First-principles data

Crystal  Symmetry  System  Method  Remark  Result
SrMgZn  -  (001) film, about 8 Å thick (on the ordered crystal's own axes), with Ca for the outermost Sr  PBEsol  doubtful  WF 2.57 eV
Ge6SiC  P1  neutral Ge monovacancy (V_Ge) (site 6 of 6), 32-atom cell  AM05  -  density of electronic states g(E) within roughly 0.4 eV on either side of the Fermi level 0.231 states/eV per atom
Hf5MnRh4  P4/mmm  -  PBEsol  -  calculated energy band gap 0.00 eV
PdNi2Se2  C2/m  neutral Ni vacancy, 40-atom cell  HSE06  -  density of electronic states g(E) within roughly 0.4 eV on either side of the Fermi level 0.500 states/eV per atom
Ge2Si5C  Amm2  neutral interstitial O atom (O_i), 32-atom cell  HSE06  -  density of electronic states g(E) within roughly 0.4 eV on either side of the Fermi level 0.028 states/eV per atom
MgPb3S2Se2  Pmm2  neutral Pb vacancy (site 1 of 3), 32-atom cell, from the pure elements  r2SCAN  -  formation enthalpy 2.32 eV
RuAl2  Fddd  Os dopant on a Ru site (Os_Ru), 1 in 8  r2SCAN  -  a 4.703 angstrom; lattice parameter b 7.986 angstrom; lattice constant c 8.789 angstrom; average bond length at the dopant site (10 nearest neighbors) 2.643 angstrom; change in cell volume per atom 0.087 %
SnGe4S4Te  Cm  neutral Ge monovacancy (V_Ge) (site 1 of 4), 30-atom cell  HSE06  -  calculated widest band gap in the vicinity of the Fermi level 0.421 eV; calculated energy gap between occupied and unoccupied states 0.000 eV
Cs3Rb2I5  -  (100) film, about 8 Å thick ({211} on the underlying cubic axes), with K for the outermost Cs  HSE06  -  calculated min. direct gap 3.672 eV
LiYS2(1 0 1) slab  I4_1/amd  9.7 Å film  EV93  -  electron affinity 2.79 eV
LaCu2InO4  P-3m1  neutral antisite Cu on the La sublattice (Cu_La), 32-atom cell  PBEsol+D3(BJ)  -  net spin magnetic moment per cell 2.001 μ_B; max. atomic spin moment m_s 0.731 μ_B
Mg2SiO4  Fddd  Ga dopant on a Si site (Ga_Si), 1 in 4  PBEsol  -  net spin magnetic moment per cell 1 μ_B; max. atomic spin moment m_s 0.113 μ_B
SrCuGe(11-20) slab  P-6m2  8.3 Å film  HSE06  -  calculated energy band gap 0.00 eV
Sr2Ni4Mg5Zn  Cmmm  -  r2SCAN  -  average nearest-neighbor distance around Mg (CN = 8) 2.796 angstrom
Hf3Zr3FeBi2  P-62m  -  TASK  -  density of electronic states g(E) within roughly 0.4 eV on either side of the Fermi level 0.758 states/eV per atom
SrMgAg(1 0 0) slab  P4/nmm  4.5 Å film  PBEsol  -  density of electronic states g(E) within roughly 0.2 eV on either side of the Fermi level 0.590 states/eV per atom
Pt3NiSe8  R-3m  P dopant on a Se site (P_Se) (next to 3 Pt), 1 in 32  HISS  -  density of electronic states g(E) within roughly 0.4 eV on either side of the Fermi level 0.102 states/eV per atom
Hf5Ti2C3N4  R3m  Zr substituting for Hf (site 5 of 5), 6.67% Zr  PBEsol  -  density of electronic states g(E) within roughly 0.4 eV on either side of the Fermi level 0.254 states/eV per atom
PtPd3Al3Ge  R3  In dopant on a Pd site (In_Pd), 1 in 12  mBEEF  -  density of electronic states g(E) within roughly 0.4 eV on either side of the Fermi level 0.302 states/eV per atom
Y8CoIn3  P6_3mc  neutral Y monovacancy (V_Y) (site 4 of 4), 24-atom cell  r2SCAN  -  largest host-atom relaxation distance 0.488 angstrom
Cs2RhF6  P-3m1  -  PBEsol+DMFT  -  highest long-lived on-site d-electron moment in the paramagnetic (PM) phase 0.927 μ_B; highest instantaneous on-site magnetic moment of the d electrons 1.360 μ_B
ordered Mg0.5Zn0.5Zr2(1 1 0) slab  P4/mmm  4.4 Å film  LDA  doubtful: it includes the strain energy of another functional's geometry  surface energy γ 1.78 J/m^2
WSSe  Pnma  neutral W monovacancy (V_W), 24-atom cell, from the pure elements  PET-MAD-S 1.6+D3(BJ) (machine-learned potential)  -  formation enthalpy 4.67 eV
Zr6RhAl2  P-62m  neutral Al monovacancy (V_Al), 27-atom cell, from the pure elements  PET-OMat-S (machine-learned potential)  -  formation enthalpy 2.41 eV